Simulation summary

Formula, Space group, Method, Mean distance from Al to its 3 nearest neighbours [Å]
orthorhombic Al₂BN₃, No. 38, rVV10, 1.814